amorphous Ga-Zn mixed oxide with a molar Ga-to-Zn ratio of 2:1, O atom (bonded to 1 Ga and 2 Zn; to 1 Ga and 3 Zn without the defect; 2.98 Å from the defect) at interstitial H (charge -1; as a hydroxyl; nearest metals Zn at 2.4 Å, Zn at 2.5 Å, Zn at 2.6 Å, Zn at 2.8 Å and Ga at 2.8 Å) by r2SCAN meta-GGA (remark: such values missed their lab check; a learned potential made the glass; metals trap two of the electrons, and in HSE06 such forms are almost never as stable as charge +1; includes a lasting rearrangement of the glass) → ¹⁷O quadrupole coupling C_Q (eQV_zz/h) 4.79 MHz, EFG asymmetry parameter η 0.55
amorphous In2O3, O atom (bonded to 3 In; 3.96 Å from the defect) at interstitial H (charge -1; as a hydroxyl; nearest metals In at 2.6 Å, In at 2.7 Å, In at 3.0 Å, In at 3.1 Å and In at 3.2 Å) by LAK on r2SCAN geometries (remark: such values missed their lab check; a learned potential made the glass; it may ionize in a larger cell; metals trap two of the electrons, and in HSE06 such forms are almost never as stable as charge +1; includes a lasting rearrangement of the glass) → ¹⁷O quadrupole coupling C_Q (eQV_zz/h) 4.96 MHz
amorphous 2:1:2 indium-gallium-zinc oxide, O atom (bonded to 2 In and 2 Ga; to 1 In, 2 Ga and 1 Zn without the defect; 3.84 Å from the defect) at interstitial H (charge -1; as a hydroxyl; nearest metals Ga at 2.3 Å, In at 2.4 Å, In at 2.6 Å, Zn at 2.7 Å and In at 2.9 Å) by HSE06 on r2SCAN geometries (remark: such values missed their lab check; a learned potential made the glass; metals trap two of the electrons, and in HSE06 such forms are almost never as stable as charge +1) → ¹⁷O quadrupole coupling C_Q (eQV_zz/h) -3.22 MHz
InGaZnO4 in a low-density amorphous state at 4.75 g/cm³, O atom (bonded to 1 In, 1 Ga and 1 Zn; 3.20 Å from the defect) at an O vacancy holding one H (charge +1; as H on metal; the missing O was bonded to 1 Ga and 3 Zn; nearest metals Ga at 1.7 Å, Zn at 2.0 Å, Zn at 2.3 Å, Zn at 2.6 Å and Ga at 3.8 Å) by LAK on r2SCAN geometries (remark: such values missed their lab check; a learned potential made the glass) → ¹⁷O quadrupole coupling C_Q (eQV_zz/h) 4.00 MHz
amorphous In-Zn mixed oxide with a molar In-to-Zn ratio of 1:3, O atom (bonded to 1 In and 3 Zn; 2.71 Å from the defect) at an O vacancy holding two H (charge 0; as two H on metals; the missing O was bonded to 2 In and 2 Zn; nearest metals Zn at 1.9 Å, Zn at 2.3 Å, In at 2.4 Å, In at 2.6 Å and Zn at 2.7 Å) by r2SCAN meta-GGA (remark: such values missed their lab check; a learned potential made the glass; includes a lasting rearrangement of the glass) → ¹⁷O quadrupole coupling C_Q (eQV_zz/h) 1.96 MHz, EFG asymmetry parameter η 0.88
amorphous In-Ga oxide (In:Ga = 1:1), O atom (bonded to 3 In and 1 Ga at 1.84 to 2.30 Å), defect-free, quenched sample 1 by r2SCAN meta-GGA (remark: such values missed their lab check; a learned potential made the glass) → ¹⁷O quadrupole coupling C_Q (eQV_zz/h) -2.97 MHz, EFG asymmetry parameter η 0.58
amorphous In-Ga mixed oxide with a molar In-to-Ga ratio of 3:1, O atom (bonded to 3 In; 2.93 Å from the defect) at an O vacancy holding one H (charge +1; as H on metal; the missing O was bonded to 4 In; nearest metals In at 2.0 Å, In at 2.4 Å, In at 2.5 Å, In at 2.6 Å and In at 3.2 Å) by HSE06 on r2SCAN geometries (remark: such values missed their lab check; a learned potential made the glass) → ¹⁷O quadrupole coupling C_Q (eQV_zz/h) 5.66 MHz
amorphous 3:1:1 indium-gallium-zinc oxide, O atom (bonded to 1 In and 2 Zn at 1.91 to 2.10 Å), melt-quench model no. 3, without defects by r2SCAN with semicore states (remark: such values missed their lab check; a learned potential made the glass) → ¹⁷O quadrupole coupling C_Q (eQV_zz/h) 4.94 MHz
amorphous 1:3:2 indium-gallium-zinc oxide, O atom (bonded to 2 In and 1 Ga at 1.81 to 2.24 Å), melt-quench model no. 4, without defects by r2SCAN with semicore states (remark: such values missed their lab check; a learned potential made the glass) → ¹⁷O quadrupole coupling C_Q (eQV_zz/h) 4.54 MHz
amorphous 2:1:1 indium-gallium-zinc oxide, O atom (bonded to 1 In, 1 Ga and 1 Zn; 2.93 Å from the defect) at interstitial H (charge -1; as a hydroxyl; nearest metals Zn at 2.1 Å, Zn at 2.3 Å, Ga at 2.3 Å, In at 2.7 Å and In at 3.0 Å) by LAK on r2SCAN geometries (remark: such values missed their lab check; a learned potential made the glass; it may ionize in a larger cell; metals trap two of the electrons, and in HSE06 such forms are almost never as stable as charge +1) → ¹⁷O quadrupole coupling C_Q (eQV_zz/h) 4.61 MHz
amorphous Ga-Zn oxide (Ga:Zn = 1:1), O atom (bonded to 1 Ga and 3 Zn; 3.84 Å from the defect) at interstitial H (charge +1; as a hydroxyl; nearest metals Ga at 2.2 Å, Zn at 2.4 Å, Zn at 2.5 Å, Zn at 2.6 Å and Ga at 2.7 Å) by HSE06 on r2SCAN geometries (remark: such values missed their lab check; a learned potential made the glass) → ¹⁷O quadrupole coupling C_Q (eQV_zz/h) 2.26 MHz
amorphous 4:2:3 indium-gallium-zinc oxide, O atom (bonded to 1 In and 2 Zn; 3.53 Å from the defect) at interstitial H (charge +1; as a hydroxyl; nearest metals In at 2.6 Å, In at 2.6 Å, In at 2.7 Å, Ga at 2.8 Å and In at 3.0 Å) by r2SCAN meta-GGA (remark: such values missed their lab check; a learned potential made the glass) → ¹⁷O quadrupole coupling C_Q (eQV_zz/h) 4.18 MHz, EFG asymmetry parameter η 0.56
amorphous In-Ga mixed oxide with a molar In-to-Ga ratio of 2:1, O atom (bonded to 3 In and 1 Ga; 2.78 Å from the defect) at an O vacancy holding one H (charge +1; as H on metal; the missing O was bonded to 1 In and 2 Ga; nearest metals Ga at 2.1 Å, Ga at 2.5 Å, In at 3.1 Å, Ga at 3.2 Å and Ga at 3.6 Å) by LAK on r2SCAN geometries (remark: such values missed their lab check; a learned potential made the glass) → ¹⁷O quadrupole coupling C_Q (eQV_zz/h) 2.47 MHz
amorphous In-Zn mixed oxide with a molar In-to-Zn ratio of 1:5, O atom (bonded to 1 In and 3 Zn; 2.73 Å from the defect) at interstitial H (charge -1; as H on metal; nearest metals Zn at 1.6 Å, Zn at 1.7 Å, Zn at 2.7 Å, Zn at 2.7 Å and Zn at 2.8 Å) by r2SCAN meta-GGA (remark: such values missed their lab check; a learned potential made the glass; usually not the lowest form at this charge) → ¹⁷O quadrupole coupling C_Q (eQV_zz/h) -1.67 MHz, EFG asymmetry parameter η 0.60
amorphous 4:1:1 indium-gallium-zinc oxide, O atom (bonded to 3 In; to 3 In and 1 Ga without the defect; 3.67 Å from the defect) at interstitial H (charge -1; as a hydroxyl; nearest metals In at 2.5 Å, Zn at 2.6 Å, In at 2.7 Å, In at 2.7 Å and In at 3.0 Å) by HSE06 on r2SCAN geometries (remark: such values missed their lab check; a learned potential made the glass; it may ionize in a larger cell; metals trap two of the electrons, and in HSE06 such forms are almost never as stable as charge +1) → ¹⁷O quadrupole coupling C_Q (eQV_zz/h) 5.38 MHz
amorphous In-Ga-Zn oxide (In:Ga:Zn = 5:1:3), O atom (bonded to 4 In; 3.41 Å from the defect) at an O vacancy holding one H (charge +1; as H on metal; the missing O was bonded to 2 In, 1 Ga and 1 Zn; nearest metals In at 2.0 Å, In at 2.2 Å, Zn at 2.5 Å, Ga at 2.8 Å and Zn at 3.6 Å) by HSE06 on r2SCAN geometries (remark: such values missed their lab check; a learned potential made the glass; the structure isn't a minimum in HSE06) → ¹⁷O quadrupole coupling C_Q (eQV_zz/h) -1.04 MHz
amorphous 3:1:2 indium-gallium-zinc oxide, O atom (bonded to 2 In and 1 Zn; 3.34 Å from the defect) at interstitial H (charge -1; as a hydroxyl; nearest metals Zn at 2.3 Å, Zn at 2.5 Å, In at 2.8 Å, In at 2.8 Å and Zn at 2.9 Å) by HSE06 on r2SCAN geometries (remark: such values missed their lab check; a learned potential made the glass; it may ionize in a larger cell; metals trap two of the electrons, and in HSE06 such forms are almost never as stable as charge +1) → ¹⁷O quadrupole coupling C_Q (eQV_zz/h) -2.60 MHz
amorphous In-Ga mixed oxide with a molar In-to-Ga ratio of 1:2, O atom (bonded to 1 In and 2 Ga at 1.83 to 2.12 Å), melt-quench model no. 1, without defects by LAK on r2SCAN geometries (remark: such values missed their lab check; a learned potential made the glass) → ¹⁷O quadrupole coupling C_Q (eQV_zz/h) 5.62 MHz
amorphous 2:2:1 indium-gallium-zinc oxide, O atom (bonded to 1 Ga and 2 Zn at 1.86 to 1.97 Å), melt-quench model no. 5, without defects by r2SCAN meta-GGA (remark: such values missed their lab check; a learned potential made the glass) → ¹⁷O quadrupole coupling C_Q (eQV_zz/h) 2.89 MHz, EFG asymmetry parameter η 0.72
amorphous In-Zn oxide (In:Zn = 1:1), O atom (bonded to 4 In; 2.47 Å from the defect) at an O vacancy holding two H (charge 0; as two H on metals; the missing O was bonded to 3 In and 1 Zn; nearest metals Zn at 1.9 Å, In at 2.1 Å, In at 2.2 Å, In at 2.7 Å and Zn at 3.2 Å) by LAK on r2SCAN geometries (remark: such values missed their lab check; a learned potential made the glass) → ¹⁷O quadrupole coupling C_Q (eQV_zz/h) 3.96 MHz
amorphous In-Ga-Zn oxide (In:Ga:Zn = 5:1:6), O atom (bonded to 1 In and 3 Zn; 3.38 Å from the defect) at an O vacancy (charge +2; the missing O was bonded to 1 In, 1 Ga and 2 Zn; nearest metals Zn at 2.0 Å, Ga at 2.1 Å, In at 2.3 Å, Zn at 2.8 Å and Zn at 3.0 Å) by LAK on r2SCAN geometries (remark: such values missed their lab check; a learned potential made the glass) → ¹⁷O quadrupole coupling C_Q (eQV_zz/h) 2.66 MHz
amorphous Ga2O3, O atom (bonded to 3 Ga; 2.82 Å from the defect) at interstitial H (charge +1; as a hydroxyl; nearest metals Ga at 2.4 Å, Ga at 2.5 Å, Ga at 2.5 Å, Ga at 2.7 Å and Ga at 2.8 Å) by r2SCAN meta-GGA (remark: such values missed their lab check; a learned potential made the glass) → ¹⁷O quadrupole coupling C_Q (eQV_zz/h) 6.75 MHz, EFG asymmetry parameter η 0.12
amorphous 1:1:2 indium-gallium-zinc oxide, O atom (bonded to 2 In and 1 Ga; 3.12 Å from the defect) at an O vacancy (charge 0; the missing O was bonded to 2 Ga and 1 Zn; nearest metals Ga at 1.6 Å, Ga at 1.6 Å, Zn at 2.4 Å, Zn at 3.2 Å and Zn at 3.6 Å) by LAK on r2SCAN geometries (remark: such values missed their lab check; a learned potential made the glass) → ¹⁷O quadrupole coupling C_Q (eQV_zz/h) 5.12 MHz
amorphous 1:4:1 indium-gallium-zinc oxide, O atom (bonded to 3 Ga; 2.74 Å from the defect) at an O vacancy holding two H (charge 0; as two H on metals; the missing O was bonded to 1 In and 2 Ga; nearest metals Ga at 2.1 Å, Ga at 2.4 Å, In at 2.5 Å, Ga at 2.9 Å and Ga at 3.3 Å) by r2SCAN meta-GGA (remark: such values missed their lab check; a learned potential made the glass) → ¹⁷O quadrupole coupling C_Q (eQV_zz/h) 5.43 MHz, EFG asymmetry parameter η 0.40